DFT results

formula  space group  theory  result
PtZn3Nd4Ba4O15  P63mc  r²SCAN shifted to the HSE06 gap  refractive index at 589 nm (across c) 2.09; refractive index at 589 nm (along c) 2.11
C10H16N4O5  C2/c  r²SCAN+rVV10 shifted to the HSE06 gap  refractive index at 589 nm (at 31° from a) 1.54; refractive index at 589 nm (along b) 1.65; refractive index at 589 nm (at 20° from c) 1.76
CdTlAsBr6  P312  r²SCAN+rVV10 shifted to the HSE06 gap  refractive index at 589 nm (across c) 2.40; refractive index at 589 nm (along c) 2.41
VOF  P21/c  r²SCAN+U shifted to the HSE06 gap  refractive index at 589 nm (at 12° from a) 2.09; refractive index at 589 nm (at 15° from c) 2.45; refractive index at 589 nm (along b) 2.59
Y2CaGe4O12  Cmme  r²SCAN shifted to the HSE06 gap  refractive index at 589 nm (along a) 1.78; refractive index at 589 nm (along b) 1.79; refractive index at 589 nm (along c) 1.80
CaLa2B10O19  C2  r²SCAN shifted to the HSE06 gap  refractive index at 589 nm (along b) 1.64; refractive index at 589 nm (at 40° from a) 1.65; refractive index at 589 nm (at 41° from c) 1.69
SmTiO3  Pnma  r²SCAN+U shifted to the HSE06 gap  refractive index at 589 nm (along a) 2.53; refractive index at 589 nm (along b) 2.33; refractive index at 589 nm (along c) 2.52
InFeBi2O6  R3  r²SCAN+U shifted to the HSE06 gap  refractive index at 589 nm (across c) 2.48; refractive index at 589 nm (along c) 2.38
PuLi2Rb2O4  C2/m  r²SCAN shifted to the HSE06 gap  refractive index at 589 nm (at 8° from c) 1.77; refractive index at 589 nm (at 14° from a) 1.86; refractive index at 589 nm (at 8° from b) 1.87
CsKPb2Cl6  R3  r²SCAN shifted to the HSE06 gap + SOC  refractive index at 589 nm (across c) 2.04; refractive index at 589 nm (along c) 2.01
HgK3Cs3F8  R-3m  r²SCAN shifted to the HSE06 gap  refractive index at 589 nm (across c) 1.49; refractive index at 589 nm (along c) 1.48
C14H14O7Zn  P21  r²SCAN+rVV10 shifted to the HSE06 gap  refractive index at 589 nm (along b) 1.62; refractive index at 589 nm (nearly perpendicular to the bc plane) 1.81; refractive index at 589 nm (at 4° from c) 2.09
RbGeNbS5  P-1  r²SCAN+rVV10 shifted to the HSE06 gap  refractive index at 589 nm (at 53° from a) 2.55; refractive index at 589 nm (at 28° from b) 2.83; refractive index at 589 nm (at 33° from c) 3.14
hexagonal GeSb4Te7  P-3m1  r²SCAN+rVV10 shifted to the HSE06 gap  refractive index at 589 nm (across c) 4.61; refractive index at 589 nm (along c) 5.71
C8H10BaN4O8  P-1  r²SCAN+rVV10 shifted to the HSE06 gap  refractive index at 589 nm (at 27° from a) 1.51; refractive index at 589 nm (at 29° from b) 1.83; refractive index at 589 nm (at 53° from c) 1.98
Pb2Zn2Rb3Cs  Pm  r²SCAN shifted to the HSE06 gap  refractive index at 589 nm (along b) 4.02; refractive index at 589 nm (at 28° from a) 2.66; refractive index at 589 nm (at 47° from c) 5.00
ReLi2H9  Cm  r²SCAN shifted to the HSE06 gap  refractive index at 589 nm (at 30° from c) 1.87; refractive index at 589 nm (at 36° from a) 1.89; refractive index at 589 nm (along b) 1.91
RhTlF6  C2/m  r²SCAN+rVV10 shifted to the HSE06 gap  refractive index at 589 nm (along b) 1.74; refractive index at 589 nm (at 36° from c) 1.96; refractive index at 589 nm (at 48° from a) 2.31
K5BiO5  C2  r²SCAN shifted to the HSE06 gap  refractive index at 589 nm (along b) 1.77; refractive index at 589 nm (at 22° from a) 1.87; refractive index at 589 nm (at 42° from c) 1.91
PaHo3Rb3S8  R-3m  r²SCAN+rVV10 shifted to the HSE06 gap  refractive index at 589 nm (across c) 2.29; refractive index at 589 nm (along c) 2.06
LaVON2  P1  r²SCAN shifted to the HSE06 gap  refractive index at 589 nm (at 49° from c) 3.41; refractive index at 589 nm (at 30° from a) 3.54; refractive index at 589 nm (at 33° from b) 3.86
Ti2K2O3Se2  C2/m  r²SCAN shifted to the HSE06 gap  refractive index at 589 nm (along a) 2.13; refractive index at 589 nm (along b) 2.16; refractive index at 589 nm (perpendicular to the ab plane) 2.85
BaTh(PO4)2  C2  r²SCAN shifted to the HSE06 gap  refractive index at 589 nm (nearly perpendicular to the bc plane) 1.68; refractive index at 589 nm (along b) 1.72; refractive index at 589 nm (at 5° from c) 1.73
C4H2N5O6Rb  Pc  r²SCAN+rVV10 shifted to the HSE06 gap  refractive index at 589 nm (at 18° from a) 1.70; refractive index at 589 nm (along b) 1.80; refractive index at 589 nm (at 48° from c) 1.97
NiHg2Cs2Br8  P-1  r²SCAN+U+rVV10 shifted to the HSE06 gap  refractive index at 589 nm (at 18° from c) 1.90; refractive index at 589 nm (at 52° from a) 1.93; refractive index at 589 nm (at 42° from b) 2.16
C5H6MnN2O6  P21/c  r²SCAN+U+rVV10 shifted to the HSE06 gap  refractive index at 589 nm (at 14° from a) 1.53; refractive index at 589 nm (along b) 1.83; refractive index at 589 nm (at 16° from c) 1.85
Na2UTiN4  P2/m  r²SCAN shifted to the HSE06 gap  refractive index at 589 nm (nearly perpendicular to the ab plane) 2.49; refractive index at 589 nm (along b) 3.18; refractive index at 589 nm (at 3° from a) 3.51
NbAsO4  P21  r²SCAN shifted to the HSE06 gap  refractive index at 589 nm (along b) 1.97; refractive index at 589 nm (along a) 2.04; refractive index at 589 nm (perpendicular to the ab plane) 2.11
Ba6SbAs2P  P21/c  r²SCAN+rVV10 shifted to the HSE06 gap  refractive index at 589 nm (nearly perpendicular to the bc plane) 3.49; refractive index at 589 nm (at 5° from c) 3.62; refractive index at 589 nm (along b) 3.82
NpBiAgS4  Imma  r²SCAN+rVV10 shifted to the HSE06 gap  refractive index at 589 nm (along a) 3.00; refractive index at 589 nm (along b) 3.12; refractive index at 589 nm (along c) 3.05
Ta3Zn2Bi3O14  R-3m  r²SCAN shifted to the HSE06 gap + SOC  refractive index at 589 nm (across c) 2.50; refractive index at 589 nm (along c) 2.61
NbULi2O6  P21/c  r²SCAN+U shifted to the HSE06 gap  refractive index at 589 nm (at 8° from a) 2.20; refractive index at 589 nm (nearly perpendicular to the ab plane) 2.22; refractive index at 589 nm (along b) 2.23